RhYP (I41md) / DFT (PBEsol) / density of states within about 0.2 eV of the Fermi level: 0.488 states/eV per atom
Ag3Ru4 (R-3m) / revTPSS / density of states within about 0.2 eV of the Fermi level: 0.984 states/eV per atom
GaInSSe2 (P3m1) / optB88-vdW / density of states within about 0.2 eV of the Fermi level: 0.188 states/eV per atom
B2 AlPd (Pm-3m), (001) biaxial strain, ε = -0.8% / MS-PBEl / density of states within about 0.2 eV of the Fermi level: 0.311 states/eV per atom / mean Fermi velocity: 10.60 10⁵ m/s
NiRh4La2As3 (P-4m2) / r2SCAN meta-GGA / density of states within about 0.2 eV of the Fermi level: 0.639 states/eV per atom
Ta6C3N (R3) / HSE06 hybrid DFT / density of states within about 0.2 eV of the Fermi level: 0.340 states/eV per atom
V2TaTiO6 (R3) / DFT (PBEsol) / density of states within about 0.2 eV of the Fermi level: 0.457 states/eV per atom / spin polarisation near the Fermi level: 57.46 % / largest spin moment on one atom: 1.580 μB
A15 V3Si, sheared by +2.25% between the [110] and [001] axes / DFT (PBEsol) / density of states within about 0.2 eV of the Fermi level: 1.485 states/eV per atom / energy relative to the unstrained cell: 1.220 meV/atom / shear stress: 1.538 GPa
P2Se (P-3m1) / HSE06 hybrid DFT / density of states within about 0.2 eV of the Fermi level: 0.043 states/eV per atom
Au4AgBa2Sb3 (P-4m2), +1.5% [110] uniaxial strain / optB88-vdW / density of states within about 0.2 eV of the Fermi level: 0.286 states/eV per atom
ZrPo (P63/mmc), under uniaxial strain of +1.5% in the [1-100] direction, other dimensions fixed / r2SCAN meta-GGA / density of states within about 0.2 eV of the Fermi level: 0.357 states/eV per atom / energy relative to the unstrained cell: 2.066 meV/atom / uniaxial stress, positive in tension: 1.635 GPa
GaAg8 (I4/mmm) / PBEsol+SOC / density of states within about 0.2 eV of the Fermi level: 0.305 states/eV per atom